{"compound": "TaV4S8", "space_group": "#8", "method": "r2SCAN meta-GGA", "magnetic moment per atom [Bohr magnetons per atom]": 0.0}
{"compound": "WS (tungsten monosulfide)", "space_group": "#176", "method": "r2SCAN+D4", "magnetic moment per atom [Bohr magnetons per atom]": 0.0}